Compound  Symmetry  System  Theory  Remark  Result
2H-MoTe2  P63/mmc  interstitial Cl  DD-RSH-CAM  a lower state may be missing; this method missed its lab check  highest stable charge q 1 e; lowest stable charge state q -1 e
gaseous IrCp(PF3)⁻  -  doublet, anion of: (cyclopentadienyl)(trifluorophosphine)iridium  ωB97X-D3(BJ)  -  minimum Ir–C distance between central atom and ligand 2.263 Å; longest Ir–C distance from the central atom to a ligand 2.324 Å; distance between the iridium and phosphorus atoms 2.066 Å; angle between the Ir–Cp centroid vector and the Ir–P bond 153 deg
unsupported (110) nanosheet comprising 6 cationic layers of t-Hf<sub>0.5</sub>Zr<sub>0.5</sub>O<sub>2</sub> (P42/nmc)  -  indexed on a 3.6 × 3.6 × 5.2 Å cell, Hf and Zr in alternate planes, with 2 × (O replaced by NH) on each face per 26 Å² cell  LDA on r2SCAN+rVV10 geometries  not checked against measurements; it may have no barrier to the lower form; sensitive to the arrangement of H; only metastable  absolute electrostatic potential energy difference between the vacuum regions on either side of the slab 0.01 eV
(0001)-oriented α-Al<sub>2</sub>O<sub>3</sub> with a hydroxylated surface, 15.3 bridge-bonded OH per nm²  -  reaction O-AlMe2* + O3 → O-AlMe(CH2-OOOH)* (oxidant's insertion; following O-H* + AlMe3 → O-AlMe2* + CH4; the grafted Al is bonded to one O and one OH of the surface), 1.37 nm² cell  rev-vdW-DF2//r2SCAN+rVV10  not checked against measurements; other bonds change too  energy of the product relative to the separated reactants -2.36 eV
CHNH* → HCN* + H* on the Al-terminated θ-CuAl<sub>2</sub>(001) surface  -  -  RPBE//rev-vdW-DF2  -  activation energy from the adsorbed reactant 1.66 eV
HfO2  Pca21  C on O's site next to interstitial H, charge -1, at a 4-fold site of O, C1 symmetry, local vibrational mode: the highest of 3, mainly a stretch of C-H  r2SCAN  -  mode kinetic energy fraction on the defect H 0.92; mode kinetic energy fraction on the defect C 0.08
reaction Ir(CH2CHCHCH2)(Cp)* + O* → Ir(cyclo[CCHCHCHCH])(CH2CHCHCH2)* + OH* on Ir(111)  -  -  harmonic transition-state theory on rev-vdW-DF2  this method missed its lab check on barriers; a lower path, on which other bonds change too, may exist  common logarithm of the rate constant of the forward reaction in s⁻¹ per site, at 200 °C and unit coverages 6.3; common logarithm of the rate constant of the forward reaction in s⁻¹ per site, at 300 °C and unit coverages 7.5; common logarithm of the rate constant of the forward reaction in s⁻¹ per site, at 400 °C and unit coverages 8.4; log10 of the backward rate constant in site⁻¹ s⁻¹ at 300 °C and unit coverages -16.9
one Cs atom on a free-standing pristine MoS<sub>2</sub> monolayer with the trigonal prismatic 1H structure  -  -  rev-vdW-DF2 on r2SCAN+rVV10 geometries  the same calculation in r2SCAN+rVV10 missed its lab check  E<sub>bind</sub> at the most favourable binding site, free-atom reference, positive when bound 1.84 eV; E<sub>TS</sub> − E<sub>free</sub> atom for penetration through the sheet 11.56 eV